DFT results

[r2SCAN] CrZn2Al8 [C2/m]: formation energy = -0.02 eV per atom
[r2SCAN] Zr6PtGa [Pm-3]: formation energy = -0.47 eV per atom
[r2SCAN] tetragonal CeGa6 [P4/nbm]: formation energy = -0.37 eV per atom
[r2SCAN] hexagonal Y10NiZn3 [P63/mmc]: formation energy = -0.22 eV per atom
[r2SCAN] monoclinic Sr3Ag4In2 [C2/m]: formation energy = -0.35 eV per atom
[r2SCAN] Cu2SiSe4 [I-42m]: formation energy = -0.29 eV per atom
[r2SCAN] tetragonal La2Ni4PdSb3 [P-4m2]: formation energy = -0.71 eV per atom
[r2SCAN] orthorhombic Sc3Au2Zn2 [Cmmm]: formation energy = -0.57 eV per atom
[r2SCAN] K3Ba2PaO6 [C2/m]: formation energy = -2.75 eV per atom
[r2SCAN] rhombohedral Rb3Mn2H9 [R-3c]: formation energy = -0.20 eV per atom
[r2SCAN] tetragonal La2Rh3AuGe4 [P-4m2]: formation energy = -0.84 eV per atom
[r2SCAN] monoclinic La4RuPd2 [C2/m]: formation energy = -0.59 eV per atom
[r2SCAN] hexagonal gallium sesquisulfide [P6122]: formation energy = -0.78 eV per atom; vs lab value: Ga2S3 (Cc): formation enthalpy = -122.8 kcal/mol (298 K)
[r²SCAN+rVV10] monoclinic Rb3AcBi2S6 [C2/m]: formation energy = -1.35 eV per atom
[r²SCAN+rVV10] triclinic C7H6O4 [P-1]: formation energy = -0.51 eV per atom
[r2SCAN] monoclinic Hf3Zr2Rh2 [C2/m]: formation energy = -0.51 eV per atom